DFT results

Calculations on amorphous In-Ga-Zn oxide (In:Ga:Zn = 3:1:1) (defect-free, quenched sample 8) with HSE06 ΔSCF on r2SCAN geometries (remark: such values missed their lab check; a learned potential made the glass) yield a change in the mean binding-energy difference O 1s less In 3d (relative to crystalline In2O3) of -0.06 eV, a change in the mean binding-energy difference O 1s less Ga 2p (relative to crystalline β-Ga2O3) of -0.43 eV and a change in the mean binding-energy difference O 1s less Zn 2p (relative to crystalline ZnO) of -0.37 eV.
With r2SCAN ΔSCF, we obtain for an amorphous oxide with a metal composition of In:Ga:Zn = 5:1:6 (pristine structure from quench run 5) (remark: such values missed their lab check; a learned potential made the glass) a change in the mean binding-energy difference O 1s less In 3d (relative to crystalline In2O3) of 0.00 eV, a change in the mean binding-energy difference O 1s less Ga 2p (relative to crystalline β-Ga2O3) of -0.54 eV and a change in the mean binding-energy difference O 1s less Zn 2p (relative to crystalline ZnO) of -0.60 eV.